Computed values

| crystal | space group | theory | remark | result | observed |
|---|---|---|---|---|---|
| BeB2C2 | Pmc2_1 | AFQMC on cohesion (against r2SCAN) | - | auxiliary-field quantum Monte Carlo correction to the cohesive energy -0.17 eV per atom | - |
| ordered In0.25Al0.75N | P6_3mc | r²SCAN | - | net magnetic moment μ 0.0 μB per atom | - |
| TiFeAl | Cmcm | r²SCAN | - | heat of formation -0.3 eV per atom | - |
| RhBi2 | P2_1/c | r2SCAN+rVV10 | - | heat of formation -0.2 eV per atom | - |
| bismuth trioxide | R-3m | HSE06 | - | calculated VBM–CBM gap 1.3 eV | Bi2O3 (tetragonal): band gap = 2.78 eV |
| LaMoN3 | Pna21 | DD-RSH-CAM with spin-orbit coupling | - | offset of the lowest direct gap above the band gap calculated with DD-RSH-CAM 0.26 eV | - |
| SbAsSe4 | P1 | r2SCAN+rVV10 | - | volume 27 Å^3/atom | - |
| LaAu3C3 | P-3m1 | r²SCAN | - | volume 18 Å^3/atom | - |
| LiCuFeAlO4 | P3m1 | r2SCAN+U | - | calculated smallest direct band-gap energy E_g,dir 1.33 eV | - |
| K2SrTc2O5F2 | P4/nmm | r²SCAN | - | ρ_calc 4.84 g/cm³; decomposition energy (negative if stable) 89 meV atom⁻¹; atomization energy per atom 4.98 eV per atom | - |
| PbScF7 | P-1 | r²SCAN | - | first-step weight loss due to F2 release 4.9 % | - |
| CeSm2Ru2(110) surface | C2/c | r²SCAN | perhaps lowered by a distortion | surface energy 1.1 J/m2 | - |